Simulation summary

According to PBEsol on HSE06 bands, n-type carriers in ordered Sn0.25Ge0.75O2 (Immm, orthorhombic) has a high-energy cut-off of the phonon spectrum of 103 meV.
At the DFT (r2SCAN) level, Zr2Pd2CuAgIn2 (P-4m2) shows a total e–ph coupling constant of 0.36, a share of the total EPC constant due to the three lowest-frequency phonon branches of 34 %, a T_c of 0.00 K, a superconducting critical temperature T_c (anisotropic calculation) of 0.00 K, a γ (with electron-phonon mass enhancement) of 9.1 mJ/(K² mol of formula units) and a spin-summed density of states at the Fermi energy of 0.36 per eV per atom.
At the DFT (r2SCAN) level, MgScO(BO3) (Pnma, orthorhombic) shows a single-axis rms displacement u_rms (Mg, 0 K) of 0.051 angstrom, a single-axis rms displacement u_rms (Sc, 0 K) of 0.041 angstrom, a single-axis rms displacement u_rms (B, 0 K) of 0.051 angstrom and a single-axis rms displacement u_rms (O, 0 K) of 0.055 angstrom.
According to DFT (r2SCAN), RbAuO (I4/mmm) (at 300 K) has a 3rd-order/2nd-order force ratio in percent for thermal displacements with classical statistics of 23, a percent of heat-carrying phonon scattering due to four-phonon processes of 10 and an off-diagonal contribution to lattice thermal conductivity in percent of 7.